Compound; Space group; System; Theory; Remark; Orientationally averaged effective hole mass (harmonic average) [m₀]
PbSeTe2Zn2; Cm; -; r²SCAN; -; 0.476
calcite CCaO3; -; [1-100]–[0001] shear strain: +1.5%; r²SCAN; doubtful; 2.639
MgO10P2Ti2; P21/c; [010]–[100] shear strain: +2.25%; GGA-PBE; -; 2.766
ordered In0.5Al0.5GaO3; R3; uniaxial strain ∥ [1-100]: +3%, transverse dimensions constant; GGA-PBE; doubtful; 1.628
Al2N3Y; C2/c; -; GGA-PBEsol; -; 0.484
B2CdO6Zr; R-3; (0001) biaxial strain, ε_∥ = +2%, ε_⊥ = 0; rVV10; -; 1.305
Hf2LaO7Sc; C2/c; C2 chemical order, 33% hetero-pairs; r²SCAN; doubtful; 1.971
B7P3Sb4; R3m; -; PW91; -; 0.267